First-principles data

Calculations on lithium niobate-type MgO$_{3}$Ti with HSE06 yield a formation energy per atom of -3.1 eV per atom. Experiment gives MgO3Ti (R-3) a formation enthalpy of -1576.2 kJ/mol.

Calculations on SrZnAgSn2 [I-4m2] with HSE06 (remark: doubtful: it includes the strain energy of another functional's geometry) yield a formation energy per atom of -0.4 eV per atom.

With PBEsol, we obtain for the silver thallium selenide AgTlSe$_{2}$ [R$\bar{3}$m] a formation energy per atom of -0.1 eV per atom.

With r2SCAN, we obtain for Ag2AsPN4 [I-4] a formation energy per atom of 0.2 eV per atom.

With PET-OMat-S (machine-learned potential), we obtain for the potassium gold sulfide KAuS$_{2}$ [Pmmm] a formation energy per atom of -0.6 eV per atom.

Calculations on the barium platinum telluride BaPtTe [P6$_{3}$/mmc] with PBEsol yield a formation energy per atom of -1.1 eV per atom.

With LDA, we obtain for Al2B4N5Sb [R3] a formation energy per atom of -0.8 eV per atom.

With rVV10, we obtain for CdSbBr [P21/m] a formation energy per atom of -0.5 eV per atom.